DFT results

- Ge2N2O (010) in Cmc2_1, no. 36, 5.8 Å film: MACE-MPA-0 (machine-learned potential) surface energy per unit area 1.41 J m⁻²
- Ga3Al2Sb5 in Imm2, (100) surface, 4.3 Å film: PBEsol surface energy per unit area 0.51 J m⁻²